Compound	Space group	Case	Functional	Remark	Ionization potential [eV]
Pd2Se3	No. 63	nanosheet, 2 layers thick	revTPSS	-	4.73
HfSeTe	No. 12	nanosheet, 3 layers thick	HSE06+D3(BJ)	doubtful: this k-mesh is coarse for a metal	5.21
Pb2Sn2SeTe3	No. 12	(100) surface, t_film = 21.8 Å	DFT (PBEsol)	-	4.69
AsSeCl	-	point defect V(Cl)[0] in a sheet, periodic cell with 36 atoms	TASK	doubtful	5.20
Pb4STe3	No. 12	(100) surface, t_film = 21.8 Å	HSE06@PBE	-	5.32
KAuS3	No. 15	(001) surface, t_film = 3.4 Å	HISS	-	5.87
Pb4SnSe2Te3	No. 12	(010) surface, t_film = 4.4 Å	DFT (PBEsol)	-	4.75
MgHg2SSe2	Cmc21	(010) surface, 3.6 Å film	hybrid DFT (HSE06)	-	6.08
LiO2Cl	-	point defect S(Cl) in a sheet, 1 out of 8	hybrid DFT (HSE06)	doubtful	5.23
LiFeO3	No. 52	(100) surface, t_film = 9.5 Å	DFT (r2SCAN)	not the ground state	7.06
HgNO3I	No. 62	nanosheet, number of layers: 1	PBEsol+D3(BJ)	-	6.46
In3Ga2Sb5	No. 119	(100) surface, t_film = 9.0 Å	DFT (LDA)	-	4.65
Pb3Sn2SeTe4	No. 139	(110) surface, t_film = 6.3 Å	optB88-vdW	-	4.47
Sc2Te3 (scandium(III) telluride)	No. 11	(010) surface, t_film = 6.1 Å	HSE12s	-	5.51
BeHg5Te6	No. 8	(010) surface, t_film = 20.2 Å	HSEsol	-	5.35
RhSbS3	No. 11	nanosheet, 2 layers thick	HSE06+D3(BJ)	-	5.42
TiSnPt2Se8	Cm	sheet, 3 layers	r2SCAN+D3(BJ)	doubtful: the reference from which the result counts may be unsound	5.55
ZrTeS4	No. 10	nanosheet, 2 layers thick	rVV10	-	6.26
Pb4SnSe5	No. 12	(100) surface, t_film = 6.2 Å	r2SCAN+rVV10	-	4.49
YWN3	No. 40	(100) surface, t_film = 5.6 Å	HSEsol	-	4.92
Zn2Cr3O8	C2/m	(100) surface, 14.2 Å film	hybrid DFT (HSE06)	-	7.03
Cs2KI3	P-3m1	(11-20) surface, 5.2 Å film	hybrid DFT (HSE06)	-	6.07
VSCl	No. 12	nanosheet, number of layers: 1	HSE12s	doubtful: this k-mesh is coarse for a metal	7.21
Cs2Cd2SPo2	C2/m	(010) surface, 11.8 Å film	DFT (r2SCAN)	-	4.66
In5N2AsSb2	No. 8	(010) surface, t_film = 4.0 Å	r2SCAN+SOC	-	5.25
Mg2SeI2	No. 166	nanosheet, 3 layers thick	HSE12	-	6.94
Ag2SiAs2	No. 122	(110) surface, t_film = 7.2 Å	r2SCAN+D3(BJ)-ATM	-	5.09
InAl3BAs5	No. 160	(11-20) surface, t_film = 7.9 Å	DFT (LDA)	-	5.33
Sr2ZnO2I2	No. 139	nanosheet, 3 layers thick	EV93	-	4.73
InB3N4	P3m1	(11-20) surface, 4.1 Å film	DFT (PBEsol)	-	5.00
GdFeO3-type bismuth manganite	-	(100) surface, t_film = 11.2 Å	DFT (r2SCAN)	-	5.07
SnGe	No. 51	(001) surface, hydrogen-terminated film, 6.2 Å thick	DFT (PBEsol)	-	4.90